DFT results

* CsGaBr$_4$ (space group Pnma, orthorhombic), neutral bromine vacancy (V$_{Br}$) (site 1 of 3), 24-atom cell: DFT-PBEsol total magnetic moment per cell 1 Bohr magnetons, largest local magnetic moment (spin contribution) 0.270 Bohr magnetons